cubic Cu4Si [Im-3m]
functional: HSE06 hybrid DFT
atomic volume: 15.4 Å3/atom

CaAlInO4 [P21/m]
functional: rMS-RPBEl
calculated Eg: 3.05 eV

cubic Al6GaBN8 [F-43m], P = 6 GPa
functional: PBE0
calculated lowest direct band-gap energy E_dir: 5.224 eV

rhombohedral AlBP2 [R3m], P = 8 GPa
functional: PET-OMat-S+D3(BJ) (machine-learned potential)
min. optical phonon freq. at Γ (imag. as negative): 139.3 cm⁻¹

Co6CuRuAl4 [I4mm]
functional: DFT (PBEsol)
polycrystalline Poisson's ratio ν (Hill average): 0.310
speed of sound (longitudinal, polycrystalline): 6.308 km s⁻¹
transverse elastic wave velocity in the polycrystal: 3.311 km s⁻¹
elastic-constant Debye temperature TD: 487.1 K

Zr2V3Al [R-3m]
functional: r2SCAN meta-GGA
ΔEf: -0.12 eV atom⁻¹

LiSc2BiO6 [R3], at 8 GPa
functional: DFT (PBEsol)
remark: without LO-TO splitting
maximum zone-center phonon frequency (no LO-TO splitting): 656 cm⁻¹

cubic ordered LaIn0.5Ga0.5 [Fm-3m]
functional: rMS-RPBEl
ΔEf: -0.56 eV atom⁻¹